r²SCAN+rVV10 predicts that Ca2LaIr in Cmcm has a layer thickness between outermost nuclei of 4.35 Å, a layer spacing in the crystal of 6.53 Å and a shortest contact between layers of 4.08 Å.

r²SCAN predicts that the (001) surface of B4C in Cm (ending in 2 B over BC, from the bulk band edges) has an ionization energy of 5.82 eV.

r²SCAN gives the (101) surface of LaB2C2 in P4/mbm (ending in half a plane of La over BC) a surface energy of 1.70 J/m².

r²SCAN with HSE06 band edges predicts that V_{La} in perovskite LaInO3 (remark: further charges may be stable) has a transition level above valence band (-2/-3) of 1.65 eV and a transition level below conduction band (-2/-3) of 2.65 eV.